First-principles data

When Ba2Ru3ZnP4 [P4/nmm, #129] is calculated with hybrid DFT (HSE06), the computed VBM–CBM gap is 0.00 eV.

When TiOs (B2) at osmium richness 0.7 is calculated with VASP (PBEsol), the average surface energy is 2.98 J m⁻², the area fraction of {100} facets is 33.8 %, the fractional area of the dominant facet family is 48.5 % and the workfunction spread is 432 meV.

We ran DFT (r2SCAN) on Sr(SCN)2 [C2/c] and found that its formation energy is -0.56 eV atom⁻¹.

We ran DFT (r2SCAN) on L21 ScCu2Ga and found that its magnetization M is 0.00 Bohr magnetons per atom.

When CsZrF5 [C2/c, #15] is calculated with DFT (r2SCAN), the magnetization M is 0.00 Bohr magnetons per atom.

When LiAgI2 [R-3m] is calculated with r2SCAN+rVV10, the formation energy is -0.80 eV atom⁻¹.

When Ho3Ir2Pt [P-3m1, #164] is calculated with DFT (r2SCAN) (remark: 4f moments left out), the magnetization M is 0.00 Bohr magnetons per atom.

We ran VASP (HSE06 single points, Freysoldt) on threefold vacancy beside Mg in HfO2, 4 nm on 2.7 nm of SiO2 and found that its binding energy (BE) is 1.87 eV, its memory window is 2.90 V, its base-10 logarithm of the retention time t_ret in s is 2.39 and its log10 of the erase time in seconds is -3.48.